- amorphous HfO₂ surface with an OH density of 6.7 nm⁻², reaction C5H7O2* + H2O → Hacac + OH* at a full inhibitor layer of acetylacetone (enol) (bound by Hacac + OH* → C5H7O2* + H2O; 3.3 per nm²), 1.19 nm² supercell: r2SCAN+rVV10 (remark: this method missed its lab check on layers' densities and losses; one patch of a glass that a learned potential made) reaction energy (from the separated reactants to the separated products) 0.71 eV
- O-Ru(C₆H₆)(chd·H)*-modified a-TiO₂ (4.1 OH per square nanometre), the chemisorbed product of O-H* + Ru(C₆H₆)(chd) → O-Ru(C₆H₆)(chd·H)*, reaction Ru(C6H6)(chd·H)* + H2 → RuH(C6H6)* + chd·H2, 1.46 nm² supercell: optB88-vdW//r2SCAN+rVV10 (remark: not checked against measurements; one patch of a glass that a learned potential made) reaction energy (from the separated reactants to the adsorbed products) 0.40 eV, reaction energy (from the separated reactants to the separated products) 1.10 eV, desorption energy of the gaseous product 0.70 eV
- W(110), with half a layer of O in threefold hollows (2×1), reaction Ru(tmm)(CO)3 → Ru(CO)3* + tmm* (Ru(tmm)(CO)3 = tricarbonyl(trimethylenemethane)ruthenium), 1.13 nm² cell: rev-vdW-DF2//r2SCAN+rVV10 (remark: not checked against measurements) reaction energy (from the separated reactants to the adsorbed products, with the surface annealed) -1.96 eV
- Ru(0001), with a full layer of H in fcc hollows, reaction Hf(NEtMe)4 → Hf(NEtMe)3* + NEtMe* (Hf(NEtMe)4 = tetrakis(ethylmethylamido)hafnium), 1.01 nm² cell: RPBE//r2SCAN+rVV10 (remark: not checked against measurements) reaction energy (from the separated reactants to the adsorbed products, with the surface annealed) 2.77 eV
- (2×1)-reconstructed Si(100) with each dimer capped by one OH and one H (OH groups all on the same side of the row), reaction O-H* + HfCp(NMe2)3 → O-Hf(C5H5)(NMe2)2* + HNMe2 (HfCp(NMe2)3 = (cyclopentadienyl)tris(dimethylamido)hafnium), 1.18 nm² supercell: r2SCAN+rVV10 (remark: not checked against measurements) reaction energy (from the separated reactants to the adsorbed products) -1.85 eV, reaction energy (from the separated reactants to the separated products) -1.31 eV, reaction energy (from the separated reactants to the separated products, with the surface annealed) -1.58 eV, desorption energy of the gaseous product 0.53 eV
- β-Si3N4(0001) with 6.0 Si-H and 6.0 NH per nm², reaction MoF6 → MoF5* + F* (opening one of the surface's Si-N bonds), 1.50 nm² cell: optB88-vdW//r2SCAN+rVV10 (remark: not checked against measurements) reaction energy (from the separated reactants to the adsorbed products) 0.12 eV
- bare Mo(110) slab, reaction C8H17S* → C8H17* + S* at a full inhibitor layer of 1-octanethiol (bound by OctSH → C8H17S* + ½ H2; 5.9 per nm²), 1.54 nm² supercell: r2SCAN+rVV10 (remark: this method missed its lab check on layers' densities and losses; the products may lie far above their lowest places) reaction energy (to the adsorbed products) 0.24 eV
- bare Cu(111) slab, reaction SiMe2Cl2 → SiC2H6Cl* + Cl* (SiMe2Cl2 = dichlorodimethylsilane), 0.88 nm² supercell: optB88-vdW//r2SCAN+rVV10 (remark: not checked against measurements) reaction energy (from the separated reactants to the adsorbed products) -0.75 eV
- hydroxylated monoclinic ZrO2(-111), with 4.5 bridging OH per nm², carrying the product of O-H* + MoCp2H2 → O-MoH2(C5H5)* + CpH, reaction MoH2(C5H5)* + H2 → MoH3* + CpH, 1.33 nm² supercell: HSE06-D3(BJ)//r2SCAN+rVV10 (remark: not checked against measurements) reaction energy (from the separated reactants to the adsorbed products) 0.13 eV
- methylated amorphous SiO2 (a model of SiOCH), with 2.8 Si-CH3 and 1.4 OH per nm², carrying the product of O-H* + Ru(EtCp)(NC4H4) → O-Ru(EtCp)* + pyrrole, reaction Ru(EtCp)* + H2 → RuH* + EtCpH, 1.45 nm² supercell: HSE06-D3(BJ)//r2SCAN+rVV10 (remark: not checked against measurements; one patch of a glass that a learned potential made; the reference surface relaxed to a lower form; the slab may have a lower form) reaction energy (from the separated reactants to the separated products) 3.02 eV, reaction energy (from the separated reactants to the separated products, with the surface annealed) 2.88 eV
- hydroxyl-covered hexagonal La₂O₃(0001) (OH coverage 10.0 nm⁻²), reaction O-H* + HfCp(NMe2)3 → O-Hf(NMe2)3* + CpH (HfCp(NMe2)3 = (cyclopentadienyl)tris(dimethylamido)hafnium), 1.20 nm² supercell: ωB97M-V//r2SCAN+rVV10 (remark: not checked against measurements; other bonds change too; the slab has a lower form; the surface has many forms, and lower ones may exist) reaction energy (from the separated reactants to the adsorbed products) -1.19 eV, reaction energy (from the separated reactants to the separated products) -0.77 eV, desorption energy of the gaseous product 0.42 eV
- TiN(111), with a full layer of O in the places of the next N, and H on one O in three, carrying the product of O-H* + MoO2Br2 → O-MoO2Br* + HBr, reaction MoO2Br* + H2 → MoHOBr(OH)*, 0.93 nm² cell: rev-vdW-DF2//r2SCAN+rVV10 (remark: not checked against measurements; other bonds change too; the reference surface relaxed to a lower form) reaction energy (from the separated reactants to the adsorbed products) 0.24 eV
- bare Pt(111) slab, reaction Ru(tmm)(CO)3 → C7H5O3Ru* + H* (by C-H scission; Ru(tmm)(CO)3 = tricarbonyl(trimethylenemethane)ruthenium) at a full inhibitor layer of 3-hexyne (bound by hexyne → C6H9* + ½ H2; 3.0 per nm²), 1.67 nm² supercell: r2SCAN+rVV10 (remark: not checked against measurements) reaction energy (from the separated reactants to the adsorbed products) 1.56 eV
- wurtzite CoO(0001) with 5.7 bridging OH per nm² (a model of cobalt's native oxide), carrying the product of Ru(dmbd)(CO)3 → Ru(dmbd)(CO)2* + CO, reaction Ru(dmbd)(CO)2* + H2 → Ru(dmbd)(CO)(H2)* + CO, 1.40 nm² supercell: rev-vdW-DF2//r2SCAN+rVV10 (remark: not checked against measurements; other bonds change too; this method nearly closes the oxide's gap) reaction energy (from the separated reactants to the adsorbed products) 0.46 eV, reaction energy (from the separated reactants to the separated products) 1.38 eV, desorption energy of the gaseous product 0.92 eV
- amorphous Al₂O₃ surface with an OH density of 7.2 nm⁻², reaction MoCl5 → MoCl4* + Cl* at a full inhibitor layer of pinacolborane (bound by HBpin + H* → BC6H12O2* + H2; 2.7 per nm²), less one molecule per cell,, 1.11 nm² supercell: HSE06-D3(BJ)//r2SCAN+rVV10 (remark: not checked against measurements; one patch of a glass that a learned potential made; the slab has a lower form) reaction energy (from the separated reactants to the adsorbed products) -0.81 eV
- amorphous WO₃ with 4.1 OH/nm² (model of the native oxide on W), reaction O-H* + MoCl5 → O-MoCl4* + HCl at a full inhibitor layer of acetic acid (bound by AcOH + OH* → C2H3O2* + H2O; 3.4 per nm²), 1.46 nm² supercell: r2SCAN+rVV10 (remark: not checked against measurements; a product has no bond to the surface, and might desorb; a surface atom is drawn up, over an unknown barrier; may be too low, as electrons probably enter the slab's coarsely sampled conduction band; one patch of a glass that a learned potential made) reaction energy (from the separated reactants to the adsorbed products) -0.69 eV, reaction energy (from the separated reactants to the separated products) -0.32 eV
- 2×1-reconstructed Ge(100) with both atoms of each dimer terminated by one H apiece, reaction Ge-H* + Si2H6 → Ge-SiH2(SiH3)* + H2, 1.28 nm² supercell: optB88-vdW//r2SCAN+rVV10 (remark: not checked against measurements; other bonds change too) reaction energy (from the separated reactants to the adsorbed products) -0.60 eV, reaction energy (from the separated reactants to the separated products) -0.54 eV, desorption energy of the gaseous product 0.06 eV
- clean tungsten-terminated WC(0001), reaction [C6H5N]H* + HfCl4 → [C6H5N]HfCl3* + HCl at a full inhibitor layer of aniline (bound by aniline → C6H6N* + ½ H2; 3.4 per nm²), 0.88 nm² supercell: r2SCAN+rVV10 (remark: not checked against measurements; the layer has a lower form) reaction energy (from the separated reactants to the separated products) 0.78 eV
- bare Ta(110) slab, reaction Hf(NMe2)4 → C8H23HfN4* + H* (by C-H scission; Hf(NMe2)4 = tetrakis(dimethylamido)hafnium), 1.23 nm² supercell: optB88-vdW//r2SCAN+rVV10 (remark: not checked against measurements) reaction energy (from the separated reactants to the adsorbed products, with the surface annealed) -4.19 eV
- bare c-TaN(100) (distorted), reaction EtOH → OEt* + H* (by O-H scission, with the H going to the surface's N; EtOH = ethanol), 1.54 nm² supercell: rev-vdW-DF2//r2SCAN+rVV10 (remark: not checked against measurements; a structure isn't fully relaxed; its electronic state is in doubt; the ideal slab's distortion is peculiar to this cell) reaction energy (from the separated reactants to the adsorbed products) -1.61 eV
- model native oxide of Mo: a-MoO₃, 4.1 OH nm⁻², reaction O-H* + Ru(PhEt)(Et-chd) → O-Ru(PhEt)(Et-chd·H)* (Ru(PhEt)(Et-chd) = (1-ethyl-1,4-cyclohexadiene)(ethylbenzene)ruthenium), 1.46 nm² supercell: optB88-vdW//r2SCAN+rVV10 (remark: not checked against measurements; one patch of a glass that a learned potential made) reaction energy (from the separated reactants to the adsorbed products, with the surface annealed) -1.95 eV